Calculated properties

Crystal	Symmetry	System	Functional	Remark	Result
clean W(110)	-	reaction SiH2I2 → SiH2I* + I* at a full inhibitor layer of (dimethylamino)trimethylsilane (bound by SiMe3(NMe2) → SiC5H14N* + ½ H2; 2.0 per nm²), surface cell area 1.48 nm², p = 10 Pa	transition-state theory on r²SCAN+rVV10	not checked against measurements; from a constrained structure, not a true saddle; the inhibitors move aside, over an unknown barrier; the top may be a constrained point on the way into the layer; with estimated vibrations	log10 of the forward prefactor in s⁻¹ at 400 °C, with the adsorbed state as the initial state 12.2; lg(k/s⁻¹) for the reaction starting from the adsorbed state, 400 °C 7.4
α-AlF$_{3}$(01$\bar{1}$2) at its fivefold-coordinated site	-	reaction AlI3* → Al vacancy + AlI3(g) at a top Al atom (originally bonded to 5 F), cell area 1.92 nm²	HSE06-D3(BJ)//r²SCAN+rVV10	not checked against measurements; a state may be metastable	desorption energy of the volatile etch product 2.56 eV
interstitial oxygen at the (131) twin boundary in C54 TiSi$_{2}$	-	0.73 nm² of boundary area per solute atom, cell axes in order of increasing length a, b, c	RPBE	not checked against measurements	solute-induced change in the work of separation per solute atom in the Rice-Wang model, lowest-energy site on either fracture surface (negative = embrittling) -2.23 eV
HfCl$_{4}$ adsorbed on GaN(10$\bar{1}$0) carrying a single OH on every top-layer Ga and a single H on every top-layer N	-	molecular adsorbate, areal density 1.01 nm⁻²	HSE06-D3//r²SCAN+rVV10	not checked against measurements	electronic adsorption energy ΔE$_{ads}$, exothermic negative -2.66 eV
gaseous RhHCl⁻	-	triplet, anion of: chlorohydridorhodium	ωB97M-V//ωB97X-D3(BJ)	the singlet is spin-contaminated, so the true gap is probably about twice this	electronic energy difference (singlet minus triplet) 0.25 eV
gas-phase reaction Rh(iPr-amd)(C2H4)2 → Rh(iPr-amd)(C2H4) + C2H4	-	iPr-amd: N,N'-diisopropylacetamidinato	r²SCAN-D4//PBE0-D3(BJ)	not checked against measurements	bond dissociation enthalpy (BDE) at 298 K 163.2 kJ/mol
an isolated pair of neutral Al and Hf atoms	-	lowest electronic state found, head-on collision, by centre-of-mass energy	scalar-relativistic MP2	not checked against measurements; lacks spin-orbit coupling, which matters here; less sure, as one determinant describes the pair poorly	distance of closest approach r$_{0}$ at E = 1 eV 2.018 Å; distance of closest approach r$_{0}$ at E = 3 eV 1.854 Å
clean Ru(0001)	-	reaction HfCp(NMe2)3 → C11H22HfN3* + H* (by C-H scission; HfCp(NMe2)3 = (cyclopentadienyl)tris(dimethylamido)hafnium) at a full inhibitor layer of iodoethane (bound by EtI → C2H4* + I* + ½ H2; 2.5 per nm²), less one molecule per cell,, surface cell area 1.57 nm², p = 10 Pa	transition-state theory on rev-vdW-DF2//r²SCAN+rVV10	not checked against measurements; with estimated vibrations	Arrhenius E$_{a}$ of the reaction from the adsorbed state at 250 °C 0.96 eV; lg(k/s⁻¹) for the reaction starting from the adsorbed state, 250 °C 3.9; log10(k$_{rev}$/s⁻¹) at 250 °C 7.4; log10 of the reactive sticking coefficient at 250 °C -1.9
α-cristobalite SiO2(101) with 4.9 single silanols per nm²	-	O atom (in C13H17HfO; bonded to C and Hf; accepting 2 H bonds from O) of the adsorbed product of the step O-H* + Hf(MeCp)2Me(OMe) → O-Hf(MeCp)2(OMe)* + CH4, coverage 0.61 per nm²	HSE06 ΔSCF on r²SCAN+rVV10 geometries	its lab check passed, but had no case like this; the product may have lower forms	binding energy E$_{b}$ of the oxygen 1s level with respect to the vacuum level of the surface without adsorbates (calibrated to one measured line) 537.05 eV; XPS chemical shift of O 1s from the substrate component -0.91 eV
the gas-phase dissociative ionization e⁻ + WO2(OMe) → WO(OMe)⁺ + O + 2 e⁻	-	-	r²SCAN-D4//ωB97X-D3(BJ)	not checked against measurements; a ground state's spin is unsure	thermodynamic threshold (T = 0 K) 15.06 eV
NiSi	Pnma, no. 62	freestanding NW (wire axis ∥ [100], D = 1.5 nm), 76 atoms/cell, cell formula Ni$_{38}$Si$_{38}$	PBEsol on rescaled r²SCAN geometries	-	electronic density of states at the Fermi energy, N(E$_{F}$) 0.235 states/(eV atom)
aqueous cleavage of the Ge-Ge bond of GeH2(GeH3)-GeH3 (a cluster model of germanium) by HF with HCl	-	direct mechanism with no adduct intermediate, 3 additional explicit waters, preformed etchant complex at 1 mol/L	ωB97M-V/SMD//B3LYP-D4	this method missed its lab check	electronic energy of the pre-reaction complex with respect to the separated reactants -29.7 kJ/mol; electronic energy of the transition state relative to the separated reactants (Ge-F forms, Ge-Ge breaks and 2 H transfers) 118.1 kJ/mol; electronic energy change from the isolated reactants to the product complex -25.4 kJ/mol
an isolated pair of neutral Lu and Ir atoms	-	lowest electronic state found, the interaction energy over the bare nuclei's repulsion	scalar-relativistic r²SCAN	not checked against measurements; lacks spin-orbit coupling, which matters here	V(r)/[Z₁Z₂e²/(4πε₀r)] at a separation of 1.1 Å 0.00221; V(r)/[Z₁Z₂e²/(4πε₀r)] at a separation of 1.2 Å 0.00144; V(r)/[Z₁Z₂e²/(4πε₀r)] at a separation of 1.3 Å 0.000914; V(r)/[Z₁Z₂e²/(4πε₀r)] at a separation of 1.4 Å 0.000557; V(r)/[Z₁Z₂e²/(4πε₀r)] at a separation of 1.5 Å 0.000313; V(r)/[Z₁Z₂e²/(4πε₀r)] at a separation of 1.6 Å 0.000147
Al(C$_{2}$H$_{5}$)$_{3}$F(a) → Al(C$_{2}$H$_{5}$)$_{3}$(a) + F(a) on the Al-terminated (110) face of Al$_{3}$Ta	-	-	rev-vdW-DF2	this method missed its lab check; only an estimate, as no saddle converged	transition-state energy relative to the adsorbed reactant 0.90 eV
the gas-phase ion-pair formation e⁻ + SnMe3(acac) → SnMe2(acac)⁺ + CH3⁻ + e⁻	-	acac: acetylacetonato	r²SCAN-D4//ωB97X-D3(BJ)	not checked against measurements	thermodynamic threshold (T = 0 K) 7.65 eV
+2 charged peroxide defect (self-trapped holes) in amorphous indium gallium zinc oxide (In:Ga:Zn = 5:1:6)	-	on atoms within a few Å of an O site at the top of the valence band, originally bonded to Zn at 1.96 Å, Zn at 1.98 Å, Zn at 2.00 Å, In at 2.15 Å, Fermi level at the conduction band minimum, against the perfect film	HSE06	a learned potential made the glass; not checked against measurements, and a related check on crystals missed; one site in one model	E$_{form}$, charge state +2 2.84 eV
gas-phase ion-pair formation e⁻ + Si(NEtMe)(OMe)3 → Si(OMe)3⁻ + NEtMe⁺ (rearranged) + e⁻	-	-	ωB97M-V//ωB97X-D3(BJ)	not checked against measurements	thermodynamic threshold (T = 0 K) 8.10 eV
surface step CCH$_{2}$CHC* + O* → CCHCHC* + OH* on the (211) face of rhodium	-	-	optB88-vdW//rev-vdW-DF2	the same calculation in rev-vdW-DF2 missed its lab check	activation barrier with respect to the separately adsorbed reactants 0.92 eV
the aqueous cleavage of the Si-Si bond of Si(SiH3)2(OH)-SiH3 (a cluster model of silicon) by water (helped by F⁻)	-	3 further explicit waters, etchant at 1 mol/L, direct path with no adduct	PBE0-D3(BJ)/SMD//B3LYP-D4	this method missed its lab check	Gibbs free energy of the reactant complex relative to the separated reactants at 25 °C 13.1 kJ/mol; Gibbs energy of activation Δ‡G at 25 °C for step 1 (silicon–oxygen bond formation, silicon–silicon bond cleavage and hydrogen transfer) referenced to the separated reactants 87.5 kJ/mol; G$_{rel}$ of the intermediate after bond scission and attachment of a new group to the center (25 °C, reference: separated reactants) 67.8 kJ/mol; free energy of the hydrogen-transfer transition state TS2 with respect to the isolated reactants at 25 °C 68.6 kJ/mol; product-complex free energy at 25 °C, referenced to the free reactants -48.9 kJ/mol
a-Si$_{3}$N$_{4}$ with 4.3 NH$_{2}$/nm² and 4.3 NH/nm²	-	reaction NH2* + PhCOOH → C7H5O2* + NH3 (PhCOOH = benzoic acid), surface cell area 1.16 nm², p = 10 Pa	transition-state theory on HSE06-D3(BJ)//r²SCAN+rVV10	r2SCAN+rVV10 missed its lab check on sticking probabilities; its edge-sharing tetrahedra may be unusually reactive; one patch of a glass that a learned potential made; the slab has a lower form	log10 of the site-normalised net rate (s⁻¹) at 150 °C, parallel reactions not considered 0.7; log10 of the site-normalised net rate (s⁻¹) at 250 °C, parallel reactions not considered 0.6; log10 of the site-normalised net rate (s⁻¹) at 350 °C, parallel reactions not considered 0.3; log10 of the site-normalised net rate (s⁻¹) at 450 °C, parallel reactions not considered 0.1
otherwise clean Si(001)-2×1 under −3.0% in-plane strain	-	reaction BH2* → BH* + H* (decomposition of an adsorbed fragment; the group's H moves to a surface Si atom that is three or more bonds from its site, and its B atom bonds to a surface Si atom that is two bonds from its site) at the two atoms of one dimer (Si-BH2 and Si-H), surface supercell of 2.22 nm²	HSE06-D3(BJ)//r²SCAN+rVV10	r2SCAN+rVV10 missed its lab check on barriers; a state with two lone dangling bonds may have a lower, spin-polarized form; the surface rearranged as it relaxed	E$_{act}$ 1.99 eV; energy barrier of the reverse step 2.31 eV
intermediate 2 of the Ga(OH)F(H$_{2}$O)-OGa(OH)$_{2}$(H$_{2}$O) + HF$_{2}$⁻ reaction in water (Ga–O scission, cluster model of Ga$_{2}$O$_{3}$)	-	3 further explicit waters, etchant at 1 mol/L, a path on which the metal first binds the new group; at this point: with the bond whole and a new group other than water on the metal	ωB97M-V/SMD//B3LYP-D4	-	Ga(central)–O(leaving) Wiberg index 0.38; IAO charge on the central Ga atom 1.37 e; IAO partial charge of the leaving oxygen atom -0.82 e
bare W(110) surface relative to amorphous SiO$_{2}$ with 4.1 OH nm⁻²	-	initial uptake of tricarbonyl(trimethylenemethane)ruthenium after the inhibitor (dimethylamino)trimethylsilane (100 Pa; a layer with a one-molecule gap in each cell wherever it stays), 10 Pa precursor partial pressure	transition-state theory on r²SCAN+rVV10 (no better than guessing on published processes)	this method missed its lab check on sticking probabilities; first steps on ideal surfaces, not a film's selectivity; one patch of a glass that a learned potential made; the limits are for a further step that takes 1 s or no time; the reference surface relaxed to a lower form; the slab has a lower form; this approach missed its lab check on selectivity; uptake on SiO2 is rough; uptake on W(110) may be too high	lower bound on the uptake rate on W(110) relative to that on SiO$_{2}$ at 250 °C, as log10 15.7; log10(uptake rate on W(110) / uptake rate on SiO$_{2}$) at 250 °C, upper limit 17.4
elementary step Mo(C$_{2}$H$_{4}$)I$_{3}$* + * → MoI$_{3}$* + C$_{2}$H$_{4}$* on Mo(110)	-	-	RPBE//rev-vdW-DF2	the barrier may be far too high, as the path may not begin at the reactant's lowest pose; only an estimate, as no saddle converged	transition-state energy relative to the adsorbed reactant 0.53 eV
fcc-Ir(001)/N/fcc-Ir(001) with an interfacial N areal density of 6.8 nm⁻²	-	bottom layer named first, in-plane close-packed directions parallel	RPBE	the same calculation in r2SCAN missed its lab check; an idealized interface	minimum work of separation 2.72 J m⁻²
transition state for the gas-phase abstraction reaction TaBr$_{5}$ + H → TaBr$_{4}$ + HBr	-	reaction path with spin multiplicity 2	ωB97X-D3(BJ)	-	Ta···Br separation in the bond undergoing cleavage 2.48 Å; Mayer bond order of the scissile tantalum–bromine bond 1.06; interatomic distance R(H-Br) of the incipient bond 2.09 Å; Mayer bond order of the forming H-Br bond 0.18
splitting of chemisorbed SiHCH3 into adsorbed SiCH3 and a hydrogen adatom on Si-terminated NbSi2(10-12)	-	-	RPBE//rev-vdW-DF2	-	transition-state energy relative to the adsorbed reactant 0.03 eV
wurtzite ZnO	-	Na$_{\mathrm{i}}$ center, lowest-energy state along the hop path	PBEsol	a rival form or path lies close; not checked against measurements	ΔV$_{rel}$ (q = +1, E$_{F}$ = E$_{V}$) 11.1 Å³; ΔV$_{rel}$ (q = +1, E$_{F}$ = E$_{C}$) 12.7 Å³
θ-CuAl$_{2}$ (101)[010] STGB containing S substituted for Al	-	number of solute atoms per unit GB area = 1.08 nm⁻²	r²SCAN + Landauer transport	this method missed its lab check on pure metals' clean boundaries; a lower structure of the clean boundary exists; may not be converged	segregation-induced change in GB specific resistance 0.092 fΩ m²; ASR (area-specific resistance) 0.761 fΩ m²; mean electron reflectivity 42.6 %; Landauer conductance per unit area 0.5604 ×10¹⁵ S/m²
CuI(110)	-	top Cu atom (originally bonded to 3 I) carrying 1 NMe2 (the surface has 1 I fewer), cell area 1.52 nm²	r²SCAN+rVV10	includes a rearrangement of the surface	Bader charge on Cu 0.44 e; overall QTAIM (Bader) charge of the ligands -0.41 e; outward shift of the Cu atom 0.19 Å; shortest Cu-surface bond distance, d$_{min}$ 2.48 Å; number of remaining Cu–surface bonds 1
Ru atom inserted into amorphous Ta$_{3}$N$_{5}$	-	charge state +2, ground-state site in each structural model, averaged over models	r2SCAN	a learned potential made the glass	q$_{Bader}$(Ru) 0.96 e; total magnetic moment 0 μ_B
anatase TiO$_{2}$	-	Cu$_{\mathrm{Ti}}$ center, charge -2, spin 1/2, about C2v symmetry, nucleus: Ti with 6 O at 1.86 to 2.01 Å, 3.71 Å from the atom with the most spin, mean of 2 alike	PBEsol on HSE06 geometries	-	net spin within the atom's Voronoi cell 0.019 electrons